First-principles data

Task: estimate the r2SCAN+D3(BJ)-ATM result for Ca2 O10 Si1 Sn1 Ti2 in C2 (remark: doubtful).
Answer: hole effective mass (harmonic mean over directions) 1.876 m0

Task: estimate the PBEsol result for Ag1 Na1 Se1 in Cmme.
Answer: hole effective mass (harmonic mean over directions) 1.010 m0, isotropic shear modulus μ (Hill approximation) 5.95 GPa and E_VRH 16.53 GPa

Q: What does LDA give for Al1 Cu2 In1 S3 Se1 in P1?
A: The hole effective mass (harmonic mean over directions) is 0.379 m0.

Task: estimate the r2SCAN result for La1 Se6 Sr2 Ta1 in R3̄.
Answer: hole effective mass (harmonic mean over directions) 0.382 m0